{"formula": "ordered ZnSe0.5Te0.5", "sg": "P3m1", "measured": "ZnSe0.5Te0.5 (alloy, F-43m): band gap 2.3 eV", "xc": "r2SCAN", "calculated E_gap [eV]": 1.0}
{"formula": "AgGa4", "sg": "Ccce", "xc": "PBEsol", "calculated E_gap [eV]": 0.0}
{"formula": "ordered In0.5Al0.5N", "sg": "P3m1", "xc": "PBEsol", "remark": "without LO-TO splitting", "highest-frequency Γ mode without LO–TO splitting [cm⁻¹]": 707}
{"formula": "rhombohedral perovskite BiAlO3", "case": "(0001) plane strained biaxially by -2.25%, remaining dimensions unchanged", "xc": "PET-OMAD-S+D3(BJ) (machine-learned potential)", "energy relative to the unstrained structure [meV atom⁻¹]": 16.42, "mean biaxial stress (tension positive) [GPa]": -11.38}
{"formula": "SnZnSe2", "case": "sheet", "xc": "LDA", "conduction-band effective mass [m_0]": 0.27}
{"formula": "Pb6SeTe5", "sg": "P-3m1", "case": "+2% uniaxial strain along [11-20], other dimensions held", "xc": "PBEsol", "remark": "doubtful", "hole effective mass (harmonic mean over directions) [m_0]": 0.110}
{"formula": "AuInSn3", "sg": "Cc", "case": "-0.5% (100) biaxial strain", "xc": "PET-MAD-S 1.6 (machine-learned potential)", "cell volume per atom [Å3/atom]": 25}
{"formula": "HFeSe2", "sg": "Pnnm", "case": "(001) plane strained biaxially by +2.4%, remaining dimensions unchanged", "xc": "PBEsol", "remark": "doubtful", "density of states N(E) averaged over approximately E_F ± 0.2 eV [states/eV per atom]": 0.507, "electron spin polarization in an energy window around E_F [%]": -5.92}
{"formula": "ordered Hf0.5Zr0.5N", "sg": "P-6m2", "case": "-3% (11-20) biaxial strain", "xc": "PET-MAD-S 1.6 (machine-learned potential)", "energy relative to the unstrained structure [meV atom⁻¹]": 38.43, "mean biaxial stress (tension positive) [GPa]": -18.28}
{"formula": "HfWTi2Si4", "sg": "Pm", "case": "+2% axial strain in the [010] direction", "xc": "PBEsol", "density of states N(E) averaged over approximately E_F ± 0.2 eV [states/eV per atom]": 0.642, "energy relative to the unstrained structure [meV atom⁻¹]": 2.833, "axial stress under uniaxial loading (tensile positive) [GPa]": 2.706}
{"formula": "CuMnO2", "sg": "C2/m", "case": "-0.75% axial strain in the [010] direction", "xc": "PBE", "remark": "doubtful", "density of states N(E) averaged over approximately E_F ± 0.2 eV [states/eV per atom]": 0.082, "electron spin polarization in an energy window around E_F [%]": 25.22}
{"formula": "β-Si3N4", "sg": "P63/m", "measured": "Si3N4 (amorphous): band gap 5.0 eV (298 K)", "xc": "HSE06@PBE", "calculated E_gap [eV]": 5.8}
{"formula": "Ge", "sg": "P43212", "measured": "Ge (diamond, Fd-3m): highest zone-centre phonon 300.7 cm⁻¹ (single crystal, 298 K, Raman scattering)", "xc": "GFN1-xTB (tight binding)", "remark": "without LO-TO splitting", "highest-frequency Γ mode without LO–TO splitting [cm⁻¹]": 216}
{"formula": "Tl2CsScF6", "sg": "I4/m", "case": "external pressure of 8 GPa", "xc": "r2SCAN", "remark": "doubtful", "hole effective mass (harmonic mean over directions) [m_0]": 1.894}
{"formula": "WP", "sg": "P-6m2", "xc": "PBE+SOC", "density of states N(E) averaged over approximately E_F ± 0.2 eV [states/eV per atom]": 0.403, "average v_F [10⁵ m/s]": 6.417}
{"formula": "ordered In0.4Ga0.6N", "sg": "R3m", "xc": "PET-MAD-S 1.6 (machine-learned potential)", "bulk modulus B [GPa]": 163}